{"formula": "Mg2Hg3Zn3Te8", "sg": "P3m1", "xc": "HSE06", "computed smallest direct gap [eV]": 0.915, "hole mass (harmonic mean over directions) [m_e]": 0.249}
{"formula": "beta-MoSi2", "sg": "P6_222", "case": "under +3.6% shear between [1-100] and [0001]", "xc": "r2SCAN+D3(BJ)", "energy relative to the unstrained cell [meV/atom]": 8.565, "shear stress [GPa]": 5.816}
{"formula": "Ag2HfSeTe2", "sg": "Cmc2_1", "xc": "r2SCAN", "formation energy [eV/atom]": -0.57}
{"formula": "LuTaS4", "sg": "C2/c", "case": "+0.5% uniaxial strain along [001]", "xc": "PET-MAD-S 1.6 (machine-learned potential)", "volume [Å³/atom]": 21.0}
{"formula": "BTeF", "sg": "R3m", "xc": "r2SCAN+rVV10", "hole mass (harmonic mean over directions) [m_e]": 0.255}
{"formula": "SrZnSn", "sg": "P63/mmc", "xc": "PBEsol", "lowest optical phonon at the zone centre (negative if imaginary) [cm⁻¹]": 43.67}
{"formula": "Pb2VO4", "sg": "I4/mmm", "xc": "PBEsol+SOC", "density of states within about 0.2 eV of the Fermi level [states/eV per atom]": 0.311, "largest spin moment on one atom [μB]": 0.933, "largest orbital moment on one atom, in size [μB]": 0.009}
{"formula": "Pb7Ge4Si", "sg": "P3m1", "xc": "PET-OMat-S (machine-learned potential)", "bulk modulus [GPa]": 34}